| crystal | symmetry | system | functional | minimum Mg–Te interatomic distance in charge state +2 [Å] |
|---|---|---|---|---|
| BiSbTe3 | P2/m | interstitial Mg, an ordered alloy | DD-RSH-CAM | 2.92 |